DFT results

Task: estimate the PBE0-D3(BJ) result for gaseous Cu(nacnac)(thf) (nacnac: N,N'-dimethyl-2,4-pentanediiminato, thf: tetrahydrofuran).
Answer: shortest Cu-N bond length (center to ligand) 1.884 Å, longest Cu-N bond length, centre to ligand 1.910 Å, distance from the central Cu to the ligand O atom 2.113 Å, IAO atomic charge at the Cu centre 0.66 e and Bader partial charge on the Cu centre 0.61 e